| compound | space group | functional | result |
|---|---|---|---|
| monoclinic Be2P3SbSn2 | C2 | the study of doping limits (r2SCAN, against HSE06's band edges) | EC − EF at the n-type doping limit 0.13 eV; p-type pinning energy relative to the VBM -0.38 eV |
| tetragonal As4BeMgSn2 | I-4 | the study of doping limits (r2SCAN+rVV10, against HSE06's band edges) | EC − EF at the n-type doping limit 0.01 eV; p-type pinning energy relative to the VBM 0.30 eV |
| orthorhombic HfO4Sn | Cmmm | the study of doping limits (r2SCAN, against HSE06's band edges) | EC − EF at the n-type doping limit -0.37 eV; p-type pinning energy relative to the VBM 0.64 eV |
| zircon O4ScV | - | the study of doping limits (r2SCAN, against HSE06's band edges) | EC − EF at the n-type doping limit -0.28 eV |
| orthorhombic O5TaV | Pnma | the study of doping limits (r2SCAN, against HSE06's band edges) | EC − EF at the n-type doping limit -0.30 eV; p-type pinning energy relative to the VBM 1.47 eV |
| In3GaSb4 | I-42m | the study of doping limits (r2SCAN+rVV10, against HSE06's band edges) | EC − EF at the n-type doping limit -0.60 eV; p-type pinning energy relative to the VBM -0.73 eV; doping limit (lesser of n-type and p-type) -0.73 eV |
| zinc-blende ZnS | F-43m | the study of doping limits (r2SCAN+rVV10, against HSE06's band edges) | EC − EF at the n-type doping limit 0.19 eV; p-type pinning energy relative to the VBM -0.41 eV |
| Ag2BeSiS4 | I-4 | the study of doping limits (r2SCAN, against HSE06's band edges) | EC − EF at the n-type doping limit 1.67 eV; p-type pinning energy relative to the VBM 0.20 eV |
| tetragonal PbSn4Te5 | I4/mmm | the study of doping limits (r2SCAN+rVV10, against HSE06's band edges) | EC − EF at the n-type doping limit 0.33 eV; p-type pinning energy relative to the VBM -0.85 eV |
| hexagonal antiperovskite Ba3BiN | - | the study of doping limits (r2SCAN, against HSE06's band edges) | EC − EF at the n-type doping limit -0.25 eV; p-type pinning energy relative to the VBM 0.18 eV |
| triclinic BaP10Si7 | P1 | the study of doping limits (r2SCAN, against HSE06's band edges) | EC − EF at the n-type doping limit -0.66 eV; p-type pinning energy relative to the VBM 0.10 eV; larger of the n-type and p-type doping limits 0.10 eV |
| triclinic KO2Sn | P-1 | the study of doping limits (r2SCAN, against HSE06's band edges) | EC − EF at the n-type doping limit 0.76 eV; p-type pinning energy relative to the VBM 0.90 eV |
| chalcopyrite CuGaTe2 | - | the study of doping limits (r2SCAN, against HSE06's band edges) | EC − EF at the n-type doping limit 0.62 eV; p-type pinning energy relative to the VBM -0.37 eV; doping limit (lesser of n-type and p-type) -0.37 eV |
| rhombohedral BaP2Sn2 | R-3m | the study of doping limits (r2SCAN+rVV10, against HSE06's band edges) | EC − EF at the n-type doping limit 0.221 eV; p-type pinning energy relative to the VBM -1.57 eV |
| rhombohedral CdGaSbTe | R3m | the study of doping limits (r2SCAN+rVV10, against HSE06's band edges) | EC − EF at the n-type doping limit -0.37 eV; p-type pinning energy relative to the VBM -0.05 eV |
| rhombohedral Cd4Te5Zn | R3m | the study of doping limits (r2SCAN+rVV10, against HSE06's band edges) | EC − EF at the n-type doping limit -0.12 eV; p-type pinning energy relative to the VBM -0.31 eV |
| MgZn3Te4 | I-42m | the study of doping limits (r2SCAN, against HSE06's band edges) | EC − EF at the n-type doping limit 0.33 eV; p-type pinning energy relative to the VBM -0.27 eV |
| trigonal As4BaMg5 | P-3m1 | the study of doping limits (r2SCAN, against HSE06's band edges) | EC − EF at the n-type doping limit -0.32 eV; p-type pinning energy relative to the VBM -0.19 eV; doping limit (lesser of n-type and p-type) -0.32 eV |
| rhombohedral AlAsGaSb | R3m | the study of doping limits (r2SCAN+rVV10, against HSE06's band edges) | EC − EF at the n-type doping limit -1.04 eV; p-type pinning energy relative to the VBM -0.71 eV |
| rhombohedral Bi2GeSe4 | R3m | the study of doping limits (r2SCAN+rVV10, against HSE06's band edges) | EC − EF at the n-type doping limit 0.363 eV; p-type pinning energy relative to the VBM 0.34 eV |
| tetragonal B2C2Ca | I4/mcm | the study of doping limits (r2SCAN, against HSE06's band edges) | EC − EF at the n-type doping limit -1.887 eV; p-type pinning energy relative to the VBM -0.24 eV |
| orthorhombic Ba3Ga2N4 | Pnna | the study of doping limits (r2SCAN+rVV10, against HSE06's band edges) | EC − EF at the n-type doping limit 0.17 eV; p-type pinning energy relative to the VBM 0.89 eV |
| NdAlO3 | R-3c | the study of doping limits (r2SCAN, against HSE06's band edges) | EC − EF at the n-type doping limit 0.45 eV; p-type pinning energy relative to the VBM 0.89 eV |
| orthorhombic Ag2HgS4Si | Pmn2_1 | the study of doping limits (r2SCAN+rVV10, against HSE06's band edges) | EC − EF at the n-type doping limit 0.62 eV; p-type pinning energy relative to the VBM 0.26 eV |